We ran r2SCAN on Cu2As (P4/nmm, no. 129) and found that its enthalpy of formation is 0.01 eV atom⁻¹.
When Ca2CoSi2O7 (P-421m) is calculated with r2SCAN+U, the crystal density is 3.33 g/cc and the energy above the convex hull of competing phases is 15 meV per atom.
When ScSbO3 (P63mc) is calculated with r2SCAN+D4, the crystal density is 4.46 g/cc and the energy above the convex hull of competing phases is 142 meV per atom.
When Ti2Be3Ge (R-3m, no. 166) is calculated with r2SCAN, the maximum magnetic moment on an individual atom is 0.64 Bohr magnetons, the Js is 0.00 T, the magnitude of the spin polarization at the Fermi level is 0.0 % and the FM stabilisation energy against the most favourable competing order is -6 meV per magnetic atom.